crystal; symmetry; system; functional; remark; result; expt.
SrAg2AlSb (100) surface; No. 107; 4.4 Å thick; DFT-PBE; doubtful: it includes the strain energy of another functional's geometry; surface energy σ 0.81 J/m²; -
greenockite (CdS); -; -; DFT-PBEsol; -; "unit-cell edge length a 4.122 angstrom; unit cell dimension c 6.707 angstrom"; a = 4.135, c = 6.749 Å (hexagonal)
YB4 (100) surface; No. 127; 10.5 Å thick; DFT (LDA); -; surface energy σ 2.89 J/m²; -
GaAlAsSb; P3m1; -; MACE-MPA-0 (machine-learned potential); -; "elastic modulus C44 23.50 GPa; ν_H 0.292; Vickers hardness H_V from an empirical formula 4.071 GPa; aggregate compressional wave velocity V_P 4.480 km s⁻¹; transverse wave speed c_T in a polycrystalline solid 2.426 km s⁻¹; Debye temperature derived from elastic moduli 270.0 K"; -
CrSi2 (110) surface; No. 139; 10.8 Å thick; DFT-PBEsol; doubtful; DOS within ~0.2 eV of E_F 0.636 states/eV per atom; -
beta-ZrSi (001) surface; No. 63; 5.7 Å thick; DFT (LDA); -; E_vac − E_F 4.05 eV; -
AlOF; No. 59; 2D sheet, 3 layers thick; PBE+D3(BJ); -; electron affinity χ 2.35 eV; -
Ge; -; -; DFT-r2SCAN; -; calculated band gap 0.35 eV; -
HgTe; -; film, in (110) orientation,, ca. 12 Å thick; DFT-PBEsol; -; calculated band gap 0.37 eV; -
GeSi5N8; Pm; neutral Si interstitial, 28-atom cell, from the pure elements; WC; doubtful: it includes the strain energy of another functional's geometry; energy of formation 2.43 eV; -
Sc7AlN8; No. 65; Mn dopant on a Sc site (site 3 of 3), site fraction 1/14; DFT-PBE; doubtful: it includes the strain energy of another functional's geometry; ΔE_sub 3.60 eV; -
ScGe2SbTe5; No. 156; -; DFT-HSE06; -; "calculated width of the largest electronic gap close to E_F 0.687 eV; calculated E_gap (HOMO-LUMO) 0.687 eV"; -